Calculated properties

At the r2SCAN ΔSCF on HSE06 geometries level, a Hf atom (bonded to 7 O at 2.00 to 2.44 Å; 3.0 Å from the defect's centre; 3.1 Å into the amorphous HfO2 from the interface) at an O vacancy (charge +2; 1.1 Å into the amorphous HfO2 from the interface) in a stack of amorphous HfO$_2$ film on amorphous InGa$_3$Zn$_2$O$_8$ (remark: atoms' shifts narrowly missed their lab check; one small model of the interface; includes a wider rearrangement of the stack; the frozen core made Hf's shifts 21% too large in test molecules) shows a hafnium 4f binding energy minus its average over the interior of the amorphous HfO$_2$ lacking the defect of 0.62 eV.
According to PBEsol, randomly distributed substitutional Zr on Al sites in Al$_3$Zr$_4$ in P6/mmm, No. 191 (6.2 per 100 lattice sites, or 14% of the Al sites) has a root mean square deviation (RMSD) of atomic positions from the lattice sites of 0.06 Å and a peak principal strain w.r.t. the perfect crystal of equal volume, any cell, error up to 2 percentage points of 0.9 %.
According to r2SCAN-D4/SMD//B3LYP-D4, the aqueous cleavage of the Si-O bond of SiF3-OSi(OH)3 (a cluster model of SiO2) by H3PO4 (4 further explicit waters, etchant at 1 mol/L, associative path) (remark: this method missed its lab check; the vibrations don't confirm a saddle) has a maximum Gibbs energy rise from the reactants or any minimum to a later transition state at 25 °C of 36.2 kJ mol⁻¹ and a lg(k/s⁻¹) per bond from Eyring theory at 25 °C and c(etchant) = 1 mol/L of 6.5.
At the r2SCAN molecular dynamics level, the recoil ejection of Hf from the surface of a-HfO$_2$ with OH at 6.7 per nm², then bromine-substituted (Br for OH, 3.3 per nm²) (kick along the outward normal to the Hf atom, which has 5 Hf-O and 2 Hf-Br bonds to the surface and lies 3.55 Å below the highest atom, 1.19 nm² cell at 0 K) (remark: not checked against measurements; may be off, as the trajectory didn't conserve energy well; it probably has to squeeze past another atom; a learned potential made the glass; from the kinematics of one elastic head-on hit from behind, so not a sputtering threshold) shows a binary-collision lower limit on the He ion energy needed for the threshold recoil of 249 eV, a binary-collision lower limit on the Ne ion energy needed for the threshold recoil of 58.6 eV, a binary-collision lower limit on the Ar ion energy needed for the threshold recoil of 35.8 eV, a binary-collision lower limit on the Kr ion energy needed for the threshold recoil of 24.6 eV, a binary-collision lower limit on the Xe ion energy needed for the threshold recoil of 21.9 eV and a minimum incident electron energy to transfer the threshold recoil energy of 918 keV.
According to r2SCAN+rVV10, a near-interface Si dangling bond backed by three N, Si$_3$N$_4$ on the polar faces of Al$_{0.25}$Ga$_{0.75}$N (1.0 Å into the amorphous Si3N4 from interface 2, the N face, (000-1), of Al0.25Ga0.75N against Si3N4, total charge 0, reaction: Si-H + HCl → Si-Cl + H2) (remark: one path at one site in one model; not checked against measurements) has an E$_a$ (forward) of 0.62 eV, a reverse activation energy of 0.69 eV and a reaction energy (negative = exothermic) of -0.07 eV.
According to rev-vdW-DF2, Pt(CH3)3Cp adsorbed on Si-terminated PtSi(011) (axes b < a < c) precovered with 15.8 Si per nm² (1.58 nm² cell) (remark: this method missed its lab check on clean surfaces; the search may have missed a lower arrangement of the layer) has a formation energy (against Pt(CH3)3Cp(g)) of -0.63 eV.
At the r2SCAN level, Mg on Si's site next to a vacancy of O in α-quartz SiO2 in P3221 (net spin 1 μB at charge +1 and 0 μB at charge 0) (remark: such energies were too low in their lab check) shows an E$_{em}$ for electron capture at q = +1 (vertical, if radiative) of 5.12 eV, an E$_{abs}$ for electron photoemission to the conduction band from q = 0 (vertical) of 6.55 eV, a vertical emission energy for radiative hole capture at charge state 0 of 0.06 eV and a vertical photoionisation energy for hole release from charge state +1 of 1.49 eV.
At the PBEsol on HSE06 geometries level, substitutional Cr on the Mg site in B1 MgO (charge +1, spin 3/2, about Oh symmetry) shows a total spin population on the Cr atoms of 2.76 electrons, a total spin population on the Mg atoms of 0.03 electrons and a total spin population on the O atoms of 0.22 electrons.